Crystal & Space group & System & Theory & Result \\
\hline
Zr2WSi6 & C222 & - & TPSS & density of states within about 0.2 eV of the Fermi level 0.240 states/eV per atom \\
TaFePtPd & I-4m2 & ε_biax = +2% in the (001) plane & HSE06 & density of states within about 0.2 eV of the Fermi level 0.418 states/eV per atom; spin polarisation near the Fermi level -19.03 %; largest spin moment on one atom 2.964 μB; energy relative to the unstrained cell 9.996 meV/atom; mean in-plane stress, positive in tension 4.979 GPa \\
ZrNi2P2 & P-3m1 & - & r2SCAN & density of states within about 0.2 eV of the Fermi level 0.720 states/eV per atom; Drude plasma energy (mean over directions) 5.230 eV; Drude plasma energy (in the basal plane) 5.017 eV; Drude plasma energy (along c) 5.631 eV; resistivity times mean free path, ρλ (mean over directions) 8.757 10⁻¹⁶ Ω m²; resistivity times mean free path, ρλ (in the basal plane) 9.332 10⁻¹⁶ Ω m² \\
MoAs (molybdenum monoarsenide) & P63/mmc & - & HSE06 & density of states within about 0.2 eV of the Fermi level 0.324 states/eV per atom \\
Ca2RhAuN & P4/mmm & - & PBEsol & density of states within about 0.2 eV of the Fermi level 0.381 states/eV per atom; shear modulus (Hill average) 46.93 GPa; Young's modulus (Hill average) 119.9 GPa; elastic constant C11 137.0 GPa; elastic constant C12 28.51 GPa; elastic constant C13 50.42 GPa \\
ordered Ga0.25In0.75As & P2/m & under 1.5 GPa pressure & HSEsol & density of states within about 0.2 eV of the Fermi level 0.269 states/eV per atom \\
InNiSn & P4/nmm & - & HSE06 & density of states within about 0.2 eV of the Fermi level 0.252 states/eV per atom \\
Sr2PdPtSn6 & Amm2 & - & BEEF-vdW & density of states within about 0.2 eV of the Fermi level 0.379 states/eV per atom \\
NiAs-type niobium monosulfide & - & -1% [1-100] uniaxial strain & r2SCAN+SOC & density of states within about 0.2 eV of the Fermi level 0.644 states/eV per atom; mean Fermi velocity 5.371 10⁵ m/s; energy relative to the unstrained cell 0.809 meV/atom; uniaxial stress, positive in tension -1.665 GPa \\
NbIrSi2 & Pmc21 & - & optPBE-vdW & density of states within about 0.2 eV of the Fermi level 0.355 states/eV per atom \\
NbPd4 & I4/m & -1.5% biaxial strain in (001), no Poisson relaxation & HSE06 & density of states within about 0.2 eV of the Fermi level 0.518 states/eV per atom; energy relative to the unstrained cell 9.222 meV/atom; mean in-plane stress, positive in tension -6.852 GPa \\
ScMnNiPt & F-43m & constrained to the ScMnRhPt lattice & WC & density of states within about 0.2 eV of the Fermi level 0.665 states/eV per atom; mean Fermi velocity 4.870 10⁵ m/s; spin polarisation near the Fermi level -18.58 %; largest spin moment on one atom 3.875 μB \\